{"formula": "Al(CH3)F2 on Al/Co-terminated CoAl(110)", "xc": "rev-vdW-DF2", "remark": "some starts fell apart, so it may be short-lived", "shortest adsorbate-to-substrate Al–Co bond distance [Å]": 2.39, "shortest adsorbate-surface Al-Al bond length [Å]": 2.84, "shortest adsorbate-to-substrate F–Al bond distance [Å]": 1.92, "r(Al–C) within the adsorbate [Å]": 1.95, "r(C–H) within the adsorbate [Å]": 1.10, "r(Al–F) within the adsorbate [Å]": 1.83}